Simulation summary

r2SCAN+D3(BJ) predicts that tetragonal Nb5TaSi4 (P4/m, No. 83) has a density of states within about 0.4 eV of the Fermi level of 0.516 states/eV per atom and an energy of mixing from Nb3Si2 and Ta3Si2 in the P4/mbm structure of -11.72 meV/atom.
r²SCAN predicts that monoclinic Pt3AlLa4Ge4 (C2, No. 5) has a density of states within about 0.4 eV of the Fermi level of 0.596 states/eV per atom, a highest zone-centre vibration of the computed cell of 351.9 cm⁻¹ and an energy of mixing from LaAlGe and LaPtGe in the I41md structure of 11.94 meV/atom.
BEEF-vdW gives orthorhombic WNbZr (Imma, No. 74) a density of states within about 0.4 eV of the Fermi level of 1.145 states/eV per atom.
LAK predicts that NaLi2Se9 (Imm2) has a density of states within about 0.4 eV of the Fermi level of 0.275 states/eV per atom.